Calculated properties

## AgNaFBr (space group No. 160)
WC results
calculated energy band gap: 1.13 eV

## niobium chromium silicide (Nb2CrSi6) (space group No. 21)
DFT (PBE) results
remark: without LO-TO splitting
highest Γ-point phonon frequency: 434 1/cm